formula  space group  case  method  remark  mean strain normal to the load axis [%]
ordered Hf₀.₄Zr₀.₆O₂  R3̄m  -1% strain applied along the [0001] axis  DFT-PBE  -  0.384
CdFeOS  R3m  -1% strain applied along the [0001] axis  DFT-PBEsol  -  0.504
InGaAl₂N₄  P3m1  +3% strain applied along the [0001] axis  DFT-PBE  -  -0.573
InGaZnO₄  R3m  -1.5% strain applied along the [0001] axis  DFT (LDA)  -  0.501
Sc2O2S  P63/mmc  +0.5% uniaxial strain along [1-100]  DFT-PBEsol  -  -0.156
β-LaSc₃B₄O₁₂  R32  -1% strain applied along the [11̄00] axis  DFT-PBEsol  -  0.416
ordered Hf₀.₂Ti₀.₈N  R3̄m  +1.5% strain applied along the [112̄0] axis  DFT-PBE  -  -0.346
CoNi4Si10  R-3m  +2% uniaxial strain along [0001]  DFT-PBEsol  -  -0.481
Y₅Si₃  P6₃/mcm  -1.5% strain applied along the [0001] axis  DFT-r2SCAN  -  0.233
Nb4AlC3  P63/mmc  -1.5% uniaxial strain along [1-100]  DFT-PBEsol  -  0.388
ScInN2  R-3m  +0.8% uniaxial strain along [0001]  DFT-PBEsol  -  -0.160
MnAuAl4  I422  +0.75% uniaxial strain along [001]  DFT-PBE  -  -0.267
Pb₂CGe  P6₃mc  +3.6% strain applied along the [11̄00] axis  DFT-PBE  -  -1.168
Zn3SeTe2  I-4m2  -1.2% uniaxial strain along [001]  DFT-PBEsol  -  0.439
HfTaSi₂  R3̄m  +2% strain applied along the [112̄0] axis  DFT-PBEsol  -  -0.790
GaAlO₃  R3m  -1% strain applied along the [11̄00] axis  PBE+D3(BJ)  -  0.520
SnGe₃Si₂N₈  Pm  -0.75% strain applied along the [100] axis  DFT-PBE  -  0.197
211 MAX phase Zr₂AlC  -  -0.5% strain applied along the [0001] axis  DFT-r2SCAN  -  0.099
Mg2SnGeO6  R3  +0.8% uniaxial strain along [1-100]  DFT-PBEsol  -  -0.226
LaYS3  P3m1  +2.4% uniaxial strain along [0001]  DFT-PBE  -  -0.731
GeSiCSn  P3m1  +1.2% strain applied along the [0001] axis  DFT-PBEsol  -  -0.151
Ga₃AsSb₂  P3m1  +3.6% strain applied along the [11̄00] axis  DFT-PBEsol  -  -0.835
Ta₂InSnS₄  P6̄m2  -0.75% strain applied along the [0001] axis  DFT-PBEsol  -  0.070
ordered In₀.₄Ga₀.₆N  C2  -1% strain applied along the [010] axis  DFT-PBEsol  doubtful  0.376
InGaAsSb  R3m  -2% uniaxial strain along [0001]  DFT-PBEsol  -  0.558
YAl3O6  R3  -2.4% uniaxial strain along [0001]  DFT (LDA)  -  0.473
Ti4CN3  P4/mmm  +2% uniaxial strain along [001]  DFT-PBE  -  -0.352
h-BN  P6₃/mmc  -0.8% strain applied along the [11̄00] axis  rev-vdW-DF2  -  0.068
In₃Ga₅N₄As₄  P3m1  +1.5% strain applied along the [11̄00] axis  DFT-PBE  -  -0.438
Nb₂CN  P3m1  -3% strain applied along the [11̄00] axis  DFT-PBE  -  1.167
BiSb3SeTe5  R3m  +3% uniaxial strain along [1-100]  PBE+D3(BJ)  -  -0.998
Ti₅Al₂C₃ MAX phase  -  +2% strain applied along the [11̄00] axis  DFT-PBEsol  -  -0.353